* monoclinic RbEuP4O12 (P2_1/c, #14): r2SCAN site moments (Eu) 5.93 μB